DFT results

CdTlP₃O₆ (R3, #146); r2SCAN; electron effective mass m* 0.91 m_0
ordered Mg₀.₂₅Hg₀.₇₅O (Pmmm, #47); LDA; DOS within ~0.2 eV of E_F 0.194 states/eV per atom